| Formula | Space group | Case | Method | Hole effective mass (harmonic mean over directions) [m0] |
|---|---|---|---|---|
| NiPtO₄ | P3̄m1, No. 164 | 2/2 SL | HISS+SOC | 2.155 |
| CaSn₂S₃ | P3̄m1, No. 164 | - | HLE17 | 0.288 |
| ZnSnAsP | P4̄, No. 81 | 2/2 SL | r2SCAN | 0.131 |
| LiTaO₂ | P6₃/mmc, No. 194 | - | TPSS | 0.674 |